NaAlPo2 (I4/mcm) by DFT-PBEsol => volume 30.2 Å³ per atom